At the DFT (r2SCAN) level, Y3Zr3IrTe2 [P-62m] shows an interband imaginary permittivity ε″ at 3 eV of 12 and an interband imaginary permittivity ε″ at 5 eV of 8.0.
At the DFT (r2SCAN) level, CoPaON [P4/mmm] shows an interband imaginary permittivity ε″ at 0.5 eV of 3.7, an interband imaginary permittivity ε″ at 0.75 eV of 4.7, an interband imaginary permittivity ε″ at 1 eV of 4.5, an interband imaginary permittivity ε″ at 1.25 eV of 4.0, an interband imaginary permittivity ε″ at 1.5 eV of 4.0 and an interband imaginary permittivity ε″ at 2 eV of 6.0.